Crystal  Symmetry  Method  Result  experiment
K2VCl4F2  C2/m, #12  r²SCAN+rVV10  enthalpy of formation -2.38 eV/atom  -
CsVCl3  P6_3/mmc, #194  DFT-r2SCAN  theoretical density 3.48 g/cm³; formation energy ΔE_cp relative to the most competing phases -68 meV/atom; cohesion energy 3.88 eV/atom  -
Na2GeCl6  Fm-3m  DFT-HSE06  calculated bandgap 3.01 eV  -
Mg2SCl2  P-3m1, #164  r²SCAN+rVV10  calculated bandgap 4.67 eV  -
SrBeO2  I-42d  DFT-PBE  magnetization M 0.00 Bohr magnetons per atom  -
GdIrSn  P-62m, #189  DFT-r2SCAN  volume 21.4 Å³ per atom  -
Li4OsO5  I4/m, #87  DFT-r2SCAN  exothermicity of the O2 uptake reaction 2.25 eV per molecule; exothermicity of the CO2 uptake reaction 1.71 eV per molecule; O2 mass uptake (step 1) 2.7 %; CO2 mass uptake (step 1) 7.4 %  -
Cs2HgPdCl6  Fm-3m, #225  r²SCAN+rVV10  enthalpy of formation -1.46 eV/atom  -
CaRhF6  R-3, #148  DFT-r2SCAN  theoretical density 3.66 g/cm³; formation energy ΔE_cp relative to the most competing phases -31 meV/atom; cohesion energy 4.27 eV/atom  -
LiSr4B3N6  Im-3m, #229  DFT-r2SCAN  calculated smallest direct gap 3.49 eV  -
KCuWS4  I-4, #82  DFT-HSE06  calculated smallest direct gap 2.90 eV  -
AgSbCl6  R-3  DFT-r2SCAN  theoretical density 3.54 g/cm³; formation energy ΔE_cp relative to the most competing phases 19 meV/atom; cohesion energy 2.46 eV/atom  -
alpha-MnS  Fm-3m, #225  DFT-r2SCAN  maximum local magnetic moment 4.30 μB; magnetisation μ_0M 0.00 T; ferromagnetic stabilization energy relative to the lowest competing magnetic order -116 meV per magnetic atom  ordered moment = 5 μB (α, for Mn, 4.2 K)
Mn3WO6  R3  DFT-r2SCAN  theoretical density 6.53 g/cm³; formation energy ΔE_cp relative to the most competing phases 16 meV/atom; cohesion energy 5.60 eV/atom  -
NiMn2O6  Pnnm  r²SCAN+U  maximum local magnetic moment 2.57 μB; magnetisation μ_0M 0.00 T; ferromagnetic stabilization energy relative to the lowest competing magnetic order -32 meV per magnetic atom  -
Li5AsSe  P4/mmm, #123  DFT-r2SCAN  magnetization M 0.00 Bohr magnetons per atom  -